Simulation summary

model 2 of an amorphous SiO2 film on amorphous InGaZnO4, In atom (bonded to 5 O at 2.05 to 2.21 Å; 5.7 Å from the defect's centre; 3.4 Å into the amorphous InGaZnO4 from the interface) at an O vacancy with added H (charge +3; 0.6 Å into the amorphous InGaZnO4 from the interface) in a stack by PBEsol ΔSCF on HSE06 geometries (remark: atoms' shifts narrowly missed their lab check; one small model of the interface; includes a wider rearrangement of the stack; atoms move off their sites; the passivant doesn't stay bonded at the defect) → In 3d binding energy shift with respect to the same atom without the defect 0.65 eV, In 3d core-level shift in the initial-state approximation, with respect to the same atom in the absence of the defect 0.75 eV, final-state relaxation contribution to the In 3d BE shift vs. the same atom with no defect -0.10 eV
bixbyite In2O3 (Ia-3, cubic), pair made of a substitutional zirconium impurity at the indium site and an oxygen interstitial, charge -1, on the In site with 6 O at 2.13 to 2.23 Å, atom: In with 7 O at 2.14 to 2.58 Å, 2.1 Å from the defect by r²SCAN ΔSCF (remark: such values missed their lab check, which had only other elements) → In 3d XPS chemical shift vs. the equivalent site in the defect-free crystal -0.55 eV, In 3d binding energy minus its site-averaged value in the defect-free lattice -0.54 eV, initial-state component of the indium 3d XPS chemical shift, referenced to the same crystallographic site in the defect-free host -0.54 eV, final-state term of the In 3d CLS (referenced to the equivalent site in the defect-free bulk) -0.01 eV